DFT results

Crystal, Case, Theory, Remark, Result
Co(CH3NC(CH3)NCH2)(Me-amd) adsorbed on Co/Si-terminated CoSi(100), "Me-amd: N,N'-dimethylacetamidinate", optB88-vdW//rev-vdW-DF2, "the same calculation in rev-vdW-DF2 missed its lab check; some starts fell apart, so it may be short-lived", "ΔE_form (ref. Co(s), CH4(g), NH3(g), H2(g)) 5.96 eV"
"near-interfacial V_O in an amorphous Al2O3/InGaZnO4 bilayer, both layers amorphous", "1.2 Å into the amorphous Al2O3 from interface 1, at a site bonded to 2 Al + 1 Ga, Fermi level at the VBM of amorphous InGaZnO4, against O2 molecules", DFT (r2SCAN), one site in one model; includes a wider rearrangement of the stack; not converged with the cell's size; not checked against measurements, ΔHf (q = +1) 3.21 eV; ΔHf (q = 0) 4.72 eV
Ti(CH3CH(CH3)O)3(CH3C(CH3)O) adsorbed on Al-terminated γ-TiAl(110), -, rev-vdW-DF2, this method missed its lab check, "ΔE_form (ref. Ti(s), CH4(g), H2O(g), H2(g)) 1.76 eV"
Mo(CH2CHCH2)Cp(CO) adsorbed on Mo(321), -, RPBE//rev-vdW-DF2, the same calculation in rev-vdW-DF2 missed its lab check, "ΔE_form (ref. Mo(s), CH4(g), H2O(g), H2(g)) 9.21 eV"
nitrogen incorporated in place of oxygen in the amorphous InGaZnO4 network, "at an O site originally bonded to Ga at 1.83 Å, Zn at 1.93 Å, Zn at 1.96 Å, Fermi level at the conduction band minimum, against ½N2 and ½O2", DD-PBE0, "a learned potential made the glass; not checked against measurements, and a related check on crystals missed; one site in one model", charged-state formation energy (q = -1) 3.33 eV
an O vacancy near the interface of HfO2/SiO2 on Si0.75Ge0.25(001) strained to Si, "2.2 Å into the amorphous SiO2 from interface 1, the upper (001) face of Si0.75Ge0.25 against SiO2, at a site bonded to 2 Si, Fermi level at the VBM of Si0.75Ge0.25, against O2 molecules", hybrid DFT (HSE06), one site in one model; not checked against measurements, ΔHf (q = 0) 5.47 eV
cyclic CH2CH2CH2CH2CH adsorbed on the Co(0001) surface, -, rev-vdW-DF2, this method missed its lab check, "E_f (vs. CH4(g), H2(g)) 3.49 eV"
"O_i defect in amorphous In-Ga-Zn oxide, cation ratio In:Ga:Zn = 2:3:1", "at a site where it rests at charge 0 as a peroxide ion, with O bonded to Ga at 1.93 Å, Ga at 1.96 Å, and O bonded to Ga at 2.00 Å, Ga at 2.07 Å, Fermi level at the conduction band minimum, against ½O2", DD-PBE0, "a learned potential made the glass; not checked against measurements, and a related check on crystals missed; one site in one model", charged-state formation energy (q = 0) 1.02 eV
Ta(HI)N on N-terminated ε-TaN(10-11), -, r2SCAN+rVV10//rev-vdW-DF2, the same calculation in rev-vdW-DF2 missed its lab check, "ΔE_form (ref. Ta(s), HI(g), NH3(g), H2(g)) -1.22 eV"
Ti(C2H5)(CH3)Cl2 surface species on an Al3Ti(110) slab with aluminum termination, -, r2SCAN+rVV10//rev-vdW-DF2, the same calculation in rev-vdW-DF2 missed its lab check, "ΔE_form (ref. Ti(s), CH4(g), HCl(g), H2(g)) -2.60 eV"
HfN adsorbed on Hf/N-terminated HfN(100), -, r2SCAN+rVV10//rev-vdW-DF2, the same calculation in rev-vdW-DF2 missed its lab check; the program warned about an electronic state, "E_form (ref. Hf(s), NH3(g), H2(g)) 0.37 eV"
N-for-O substitution in amorphous Ga-Zn oxide with 1 Ga to every 2 Zn, "at an O site originally bonded to Ga at 1.85 Å, Zn at 1.97 Å, Zn at 2.02 Å, Zn at 2.12 Å, Fermi level at the conduction band minimum, against ½N2 and ½O2", hybrid DFT (HSE06), "a learned potential made the glass; not checked against measurements, and a related check on crystals missed; a single hole may be bound too weakly; one site in one model", charged-state formation energy (q = 0) 4.76 eV
Cl_O in amorphous In-Ga-Zn-O (In:Ga:Zn = 2:1:2), "at an O site originally bonded to Zn at 2.01 Å, In at 2.08 Å, In at 2.19 Å, In at 2.24 Å, Fermi level at the conduction band minimum, against ½Cl2 and ½O2", hybrid DFT (HSE06), "a learned potential made the glass; not checked against measurements; one site in one model; the ion has left its site, so it's more like an interstitial near a neutral vacancy", charged-state formation energy (q = -1) 3.11 eV
"SiH2I/RhSi(011) (MnP-type, Si-terminated, axes b < a < c)", -, RPBE//rev-vdW-DF2, the same calculation in rev-vdW-DF2 missed its lab check, "formation energy relative to SiH4(g), HI(g) and H2(g) -1.46 eV"
ScCp adsorbed on Al/Sc-terminated Al3Sc(111) precovered with 13.8 Al per nm², 1.16 nm² cell, r2SCAN+rVV10//rev-vdW-DF2, the same calculation in rev-vdW-DF2 missed its lab check on clean surfaces, "E_form (ref. Sc(s), CH4(g), H2(g)) 4.45 eV; adsorption energy difference from the bare surface (positive if weaker) 0.38 eV"
Mo((CH3)3CN)(N(CH3)2) adsorbed on Si-terminated tetragonal MoSi2(112), -, RPBE//rev-vdW-DF2, the same calculation in rev-vdW-DF2 missed its lab check, "ΔE_form (ref. Mo(s), CH4(g), NH3(g), H2(g)) 5.19 eV"